Computed values

Within PBE, YIn2Al2N5 (space group Cm) is found to have an atomic volume of 14 Å^3/atom.
Within WC, Cu2CoSnSe4 (copper cobalt tin selenide) (space group Fmm2) (+1.5% [100]/[010] shear strain) is found to have a total magnetic moment per atom of 0.0 μB/atom.
Within LDA, CoPtPd2Ni4 (space group P4mm) is found to have a density of states N(E) averaged over approximately E_F ± 0.2 eV of 1.495 states/eV per atom, a spin polarisation of the electronic states near the Fermi level of -59.39 % and a maximum local spin moment of 1.900 Bohr magnetons.
Within LDA, CuVSSe (space group Pmm2) is found to have an atomic volume of 19 Å^3/atom.